Calculated properties

r2SCAN predicts that a Zn atom (bonded to 4 O; 3.83 Å from the defect) at an O vacancy (charge 0; the missing O was bonded to 3 In; nearest metals In at 1.8 Å, In at 2.3 Å, In at 2.3 Å, Ga at 3.6 Å and Zn at 3.6 Å) in InGaZnO$_{4}$ (amorphous, low density, 5.53 g/cm³) (remark: such values missed their lab check; a learned potential made the glass) has an electric quadrupole interaction constant C_Q(⁶⁷Zn) of 27.6 MHz and a quadrupole asymmetry parameter η of 0.38.